barium yttrium oxide (Pnma, #62) was studied in DFT-HSE06, where its min[E_CB2(k) − E_CB1(k)] for k near the CBM (HSE06, up to 5 eV) equals 0.44 eV. Within DFT-HSE06, xenotime-type scandium arsenate is found to have a min[E_CB2(k) − E_CB1(k)] for k near the CBM (HSE06, up to 5 eV) of 1.06 eV. YGaN2 (Pmc21) was studied in DFT-HSE06, where its min[E_CB2(k) − E_CB1(k)] for k near the CBM (HSE06, up to 5 eV) equals 2.09 eV. sodalite-type WAl6Sr4O16 (I-43m, #217) was studied in DFT-HSE06, where its min[E_CB2(k) − E_CB1(k)] for k near the CBM (HSE06, up to 5 eV) equals 0.65 eV. cristobalite-type boron phosphate (I-4, #82) was studied in DFT-HSE06, where its min[E_CB2(k) − E_CB1(k)] for k near the CBM (HSE06, up to 5 eV) equals 1.07 eV. Within DFT-HSE06, Bi12PbO20 sillenite is found to have a min[E_CB2(k) − E_CB1(k)] for k near the CBM (HSE06, up to 5 eV) of 0.09 eV. Sc2Cu2Sr3O5S2 (I4/mmm, #139) was studied in DFT-HSE06, where its min[E_CB2(k) − E_CB1(k)] for k near the CBM (HSE06, up to 5 eV) equals 0.60 eV. Within DFT-HSE06, GaMg2PN4 (I-4, #82) is found to have a min[E_CB2(k) − E_CB1(k)] for k near the CBM (HSE06, up to 5 eV) of 0.05 eV. Ho3TaO7 (C2221) was studied in DFT-HSE06 (remark: without spin-orbit coupling), where its min[E_CB2(k) − E_CB1(k)] for k near the CBM (HSE06, up to 5 eV) equals 0.16 eV. Mg2PN3 (Cmc21) was studied in DFT-HSE06, where its min[E_CB2(k) − E_CB1(k)] for k near the CBM (HSE06, up to 5 eV) equals 0.80 eV. GaZn2PN4 (I-4, #82) was studied in DFT-HSE06, where its min[E_CB2(k) − E_CB1(k)] for k near the CBM (HSE06, up to 5 eV) equals 0.75 eV. ordered Ga0.75Al0.25P (I-42m, #121) (carriers: electrons) was studied in DFT-HSE06, where its min[E_CB2(k) − E_CB1(k)] for k near the CBM (HSE06, up to 5 eV) equals 0.00 eV. Within DFT-HSE06, spinel magnesium gallate is found to have a min[E_CB2(k) − E_CB1(k)] for k near the CBM (HSE06, up to 5 eV) of 2.89 eV. Within DFT-HSE06, ordered Sc0.5In0.5N (Pna21, #33) is found to have a min[E_CB2(k) − E_CB1(k)] for k near the CBM (HSE06, up to 5 eV) of 1.49 eV. Within DFT-HSE06, Y3GaO6 (Cmc21) is found to have a min[E_CB2(k) − E_CB1(k)] for k near the CBM (HSE06, up to 5 eV) of 0.93 eV. Within DFT-HSE06, Ag2CrO4 (Pnma) is found to have a min[E_CB2(k) − E_CB1(k)] for k near the CBM (HSE06, up to 5 eV) of 0.00 eV. yttrium orthoaluminate (Pnma, #62) was studied in DFT-HSE06, where its min[E_CB2(k) − E_CB1(k)] for k near the CBM (HSE06, up to 5 eV) equals 0.12 eV. Within DFT-HSE06, lanthanum tantalate (P4/nbm, #125) is found to have a min[E_CB2(k) − E_CB1(k)] for k near the CBM (HSE06, up to 5 eV) of 0.16 eV. trirutile magnesium antimonate was studied in DFT-HSE06, where its min[E_CB2(k) − E_CB1(k)] for k near the CBM (HSE06, up to 5 eV) equals 2.11 eV. Y2CaO4 (Pnma, #62) (carriers: both) was studied in DFT-HSE06, where its min[E_CB2(k) − E_CB1(k)] for k near the CBM (HSE06, up to 5 eV) equals 0.39 eV, its minimum effective mass of holes over all directions at the HSE06 level equals 1.70 m₀, its maximum effective mass of holes over all directions with the HSE06 hybrid functional equals 6.43 m₀, its assured DOS mass md* for holes from HSE06 equals 3.13 m₀, its valence-band Nv*K* at the HSE06 level equals 1.3 and its assured hole Fermi surface complexity factor (HSE06) equals 1.3. LuPrO3 perovskite was studied in DFT-HSE06 (remark: without spin-orbit coupling), where its min[E_CB2(k) − E_CB1(k)] for k near the CBM (HSE06, up to 5 eV) equals 0.00 eV. Ba4Nb2WO12 (R-3m) was studied in DFT-HSE06, where its min[E_CB2(k) − E_CB1(k)] for k near the CBM (HSE06, up to 5 eV) equals 0.15 eV. Ga2InN3 (Cmc21, #36) was studied in DFT-HSE06, where its min[E_CB2(k) − E_CB1(k)] for k near the CBM (HSE06, up to 5 eV) equals 2.64 eV. Ti3SnO8 (Immm) was studied in DFT-HSE06, where its min[E_CB2(k) − E_CB1(k)] for k near the CBM (HSE06, up to 5 eV) equals 0.18 eV. Within DFT-HSE06, MgSnB2O6 (R-3, #148) is found to have a min[E_CB2(k) − E_CB1(k)] for k near the CBM (HSE06, up to 5 eV) of 2.68 eV. Within DFT-HSE06, LuInO3 (Ibca) (carriers: electrons) is found to have a min[E_CB2(k) − E_CB1(k)] for k near the CBM (HSE06, up to 5 eV) of 2.58 eV. CaGe4O9 (C2, #5) was studied in DFT-HSE06, where its min[E_CB2(k) − E_CB1(k)] for k near the CBM (HSE06, up to 5 eV) equals 2.99 eV. InScO3 (R3c, #161) was studied in DFT-HSE06, where its min[E_CB2(k) − E_CB1(k)] for k near the CBM (HSE06, up to 5 eV) equals 2.47 eV. Within DFT-HSE06, NdHfSbO6 (P312) (remark: without spin-orbit coupling) is found to have a min[E_CB2(k) − E_CB1(k)] for k near the CBM (HSE06, up to 5 eV) of 2.43 eV. Within DFT-HSE06, mullite-type Ga4Bi2O9 is found to have a min[E_CB2(k) − E_CB1(k)] for k near the CBM (HSE06, up to 5 eV) of 0.47 eV. Within DFT-HSE06, Bi2SrO6 (P-31m, #162) is found to have a min[E_CB2(k) − E_CB1(k)] for k near the CBM (HSE06, up to 5 eV) of 2.43 eV. PbGaO4B (Pnma, #62) was studied in DFT-HSE06, where its min[E_CB2(k) − E_CB1(k)] for k near the CBM (HSE06, up to 5 eV) equals 0.25 eV.